{"formula": "bare Ru(0001) vs. a-TiO2 (4.1 OH/nm²)", "case": "initial uptake of (benzene)(1,3-cyclohexadiene)ruthenium with no inhibitor, precursor at 10 Pa", "xc": "transition-state theory on r2SCAN+rVV10 (no better than guessing on published processes)", "remark": "this method missed its lab check on sticking probabilities; first steps on ideal surfaces, not a film's selectivity; one patch of a glass that a learned potential made; the limits are for a further step that takes 1 s or no time; this approach missed its lab check on selectivity; uptake on Ru(0001) may be too high; uptake on TiO2 may be too low", "lower estimate of log10 of the relative uptake rate, Ru(0001) vs. TiO2, at T = 150 °C": 0.0, "lower estimate of log10 of the relative uptake rate, Ru(0001) vs. TiO2, at T = 250 °C": 0.5, "lower estimate of log10 of the relative uptake rate, Ru(0001) vs. TiO2, at T = 350 °C": 1.3, "upper limit of the common logarithm of the uptake rate on Ru(0001) divided by that on TiO2, 150 °C": 3.8, "upper limit of the common logarithm of the uptake rate on Ru(0001) divided by that on TiO2, 250 °C": 6.8, "upper limit of the common logarithm of the uptake rate on Ru(0001) divided by that on TiO2, 350 °C": 8.9}